{"compound": "perovskite cell of 8 BaTiO3 units with 1 of its titanium atoms replaced by silicon", "system": "stress-free, space group Cm, pseudocubic axes a ≤ b ≤ c", "method": "PBEsol on r2SCAN+rVV10 geometries", "remark": "not checked against measurements; functionals give different space groups", "average barium Born charge along a [e]": 2.76, "site-averaged b-axis Born effective charge of barium [e]": 2.76, "mean barium Born dynamical charge along c [e]": 2.88, "average titanium Born charge along a [e]": 6.54, "site-averaged b-axis Born effective charge of titanium [e]": 6.54, "mean titanium Born dynamical charge along c [e]": 5.25}
{"compound": "reaction Ru(CH2CHCHCH2)(PhEt)* → Ru(cyclo[C(CHCH3)CHCHCHCHCH])(CH2CHCHCH2)* + H* on Ru(0001) precovered with 10.1 H per nm²", "system": "1.59 nm² cell, PhEt: ethylbenzene", "method": "optB88-vdW//rev-vdW-DF2", "remark": "the same calculation in rev-vdW-DF2 missed its lab check on clean surfaces' barriers; the search may have missed a lower arrangement of the layer", "E_a from the adsorbed reactant [eV]": 0.56, "transition-state energy referenced to the vapour-phase reactant [eV]": -2.19, "change in transition-state energy from the clean surface, with both energies relative to the gas [eV]": 0.55}
{"compound": "wurtzite GaN with Zr on 6.25% of the cation sites and compensating vacancies on 2.08% of the cation sites", "system": "stress-free, one quasi-random Ga44Zr3N48 cell, single domain", "method": "r2SCAN+rVV10", "remark": "not checked against measurements", "stiffness matrix element C11 [GPa]": 328, "stiffness matrix element C12 [GPa]": 134, "stiffness matrix element C13 [GPa]": 100, "stiffness matrix element C33 [GPa]": 348, "stiffness matrix element C44 [GPa]": 86}
{"compound": "TiAl3", "space_group": "I4/mmm", "system": "substitutional germanium impurity at the titanium site", "method": "RPBE on r2SCAN geometries", "remark": "not checked against measurements", "E_sol(Ge), μ_Ge = E_bulk(Ge), μ_Ti = E_bulk(Ti) [eV]": 2.60}